DFT results

Q: What does r2SCAN+rVV10 give for the etch step (*Si)GeBr3 + Br(g) → *Si• + GeBr4(g) (Br• breaking the last Ge-Si back bond, from the Ge side) on Si(111), with one H on each top Si atom (1.15 nm² cell) (remark: without the halogen atom's spin-orbit coupling)?
A: The zero-point energy correction to the transition-state energy, relative to the separated reactants is 0.00 eV.

Task: estimate the r2SCAN+rVV10 result for the etch step (*Ge)2(*GeH)Ge(OH) + HCl(g) → (*Ge)(*GeH)GeCl(OH) + *GeH (HCl breaking the Ge-Ge back bond) on Ge(100)-(2×1) surface with one OH and one H per dimer (all OH on the same side of the dimer row) (Ge centre, initial d(Ge–O) = 1.80 Å, d(Ge–Ge) = 2.44, 2.45, 2.52 Å, breaking the bond initially 2.45 Å long, 1.28 nm² cell) (remark: the saddle covers only a later part of the step).
Answer: ZPE correction to the transition-state energy relative to the separated reactants -0.03 eV